tetragonal InNaTe2 (I4/mcm); HSE06, on the structure from r²SCAN+rVV10, of the electrons alone, at long wavelengths; refractive index from the HSE06 hybrid functional: 2.829; birefringence at the HSE06 level: 0.463
marcasite-type RuP2; HSE06, on the structure from r²SCAN, of the electrons alone, at long wavelengths; refractive index from the HSE06 hybrid functional: 3.884; birefringence at the HSE06 level: 0.293
orthorhombic ordered Ga0.5Al1.5O3 (Pna21); HSE06, on the structure from r²SCAN, of the electrons alone, at long wavelengths; refractive index from the HSE06 hybrid functional: 1.779; birefringence at the HSE06 level: 0.010
monoclinic Sn2Hg3K2F12 (C2/m); HSE06, on the structure from r²SCAN, of the electrons alone, at long wavelengths; refractive index from the HSE06 hybrid functional: 1.688; birefringence at the HSE06 level: 0.376